Simulation summary

## Ni-Pd-Zn compound Ni₅Pd₁₂Zn (space group Cmmm)
r2SCAN results
energy of formation: -0.09 eV per atom

## barium tin sulfide (Ba₂SnS₄) (space group P2₁/c)
r2SCAN results
bulk modulus: 35 GPa
shear modulus: 12 GPa
Young's modulus: 33 GPa

## SrTeO₃ (space group P2₁/m)
r2SCAN results
bulk modulus: 54 GPa

## ZrP₂Se₆ (space group P4₂/m)
r2SCAN results
volume: 28.1 Å³ per atom

## Co2TaGa (space group Fm-3m), u: 7.3, j: 1.25, double counting: fixed, bands: r2scan, kelvin: 600
r2SCAN+DMFT at 600 K with U = 7.3 eV, J = 1.25 eV and a fixed double counting results
magnetic ions' share of the states at the poorer edge of the gap by DMFT, taken as 0 if there is no gap or a wide band sets it: 0.00 %

## Sr2FeH6 (space group Fm-3m), (111) surface, no spin
r2SCAN results
ionization potential: 2.50 eV

## iron oxide (Fe₁₁O₁₂) (space group P1̄)
HSE06 results
volume: 10.2 Å³ per atom

## BeAl₂SiN₄ (space group I4̄2m)
AFQMC on the volume (with the RPA's size correction) results
bulk modulus by AFQMC: 212 GPa
volume by AFQMC: 9.48 Å³ per atom
correction by AFQMC to the volume: 0.9 %

## pyrite-type RuS₂ (space group Pa3̄)
r2SCAN results
density: 6.14 g/cm³
energy above competing phases: -413 meV/atom
cohesive energy: 4.77 eV/atom
expt.: density = 6.22 g/cm³ (laurite, from X-ray cell), cohesive energy = 4.87 eV per atom (heats of formation)

## vanadium nickel arsenide (VNiAs) (space group Pnma)
r2SCAN results
net moment: 0.00 μB per atom

## CaSi₇P₁₀ (space group P1)
r2SCAN results
shear modulus: 32 GPa
Young's modulus: 79 GPa

## Ga₂Si₂O₇ (space group C2/c)
HSE06 results
computed least direct gap: 5.98 eV
computed band gap with spin-orbit coupling: 5.98 eV